{"formula": "YSc2InN4", "sg": "I-4m2, No. 119", "case": "V_In×, 32-site supercell, all Δμ = 0 relative to the elemental phases", "xc": "DFT (PBEsol)", "defect formation energy [eV]": 4.51}
{"formula": "elemental silicon-III", "case": "V_Si×, 32-site supercell, all Δμ = 0 relative to the elemental phases", "xc": "PET-MAD-S 1.6 (machine-learned potential)", "defect formation energy [eV]": 2.33, "measured": "Si (Fd-3m): vacancy formation energy = 3.6 eV (error 0.2 eV)"}
{"formula": "ordered Hf0.5Ti0.5Si", "sg": "Pmn21, No. 31", "case": "V_Hf×, 32-site supercell, all Δμ = 0 relative to the elemental phases", "xc": "DFT (PBEsol)", "defect formation energy [eV]": 3.89}
{"formula": "GeSi5N8", "sg": "F-43m", "case": "neutral Ge-on-Si antisite (6-fold site), 28-atom cell, from the pure elements", "xc": "DFT (PBE)", "remark": "doubtful: it includes the strain energy of another functional's geometry", "defect formation energy [eV]": 2.97}
{"formula": "ordered Mg0.5Zn0.5O", "sg": "P3m1, No. 156", "case": "V_O× (next to 3 Mg and 1 Zn), 36-site supercell, all Δμ = 0 relative to the elemental phases", "xc": "DFT (PBE)", "defect formation energy [eV]": 5.23}
{"formula": "rutile SnO2", "sg": "P42/mnm", "case": "neutral Li interstitial, 24-atom cell, Sn-rich", "xc": "DFT (PBEsol)", "defect formation energy [eV]": -0.92}
{"formula": "Rb2SbCl6", "sg": "Fm-3m, No. 225", "case": "O_i×, 36-site supercell, all Δμ = 0 relative to the elemental phases", "xc": "r2SCAN meta-GGA", "defect formation energy [eV]": 0.36}
{"formula": "SnSi2Ge3", "sg": "P3m1, No. 156", "case": "Si_Ge× (site 4 of 6), 48-site supercell, all Δμ = 0 relative to the elemental phases", "xc": "DFT (PBEsol)", "defect formation energy [eV]": 0.06}
{"formula": "SnGeO4", "sg": "Pnc2", "case": "neutral O vacancy (next to 2 Ge and 1 Sn), 24-atom cell, from the pure elements", "xc": "PBE+D3", "remark": "doubtful: it includes the strain energy of another functional's geometry", "defect formation energy [eV]": 3.65}
{"formula": "TiNbAlC", "sg": "P-3m1, No. 164", "case": "V_Al×, 32-site supercell, all Δμ = 0 relative to the elemental phases", "xc": "PET-OMat-S (machine-learned potential)", "defect formation energy [eV]": 2.74}
{"formula": "hexagonal-diamond germanium", "case": "V_Ge×, 36-site supercell, all Δμ = 0 relative to the elemental phases", "xc": "SevenNet-l3i5 (machine-learned potential)", "defect formation energy [eV]": 1.52, "measured": "Ge (Fd-3m): vacancy formation energy = 192.9 kJ/mol, or 1.999 eV"}
{"formula": "ordered ZnS0.8Se0.2", "sg": "Cm, No. 8", "case": "V_S× (site 4 of 4), 30-site supercell, all Δμ = 0 relative to the elemental phases", "xc": "MACE-MPA-0 (machine-learned potential)", "defect formation energy [eV]": 3.81}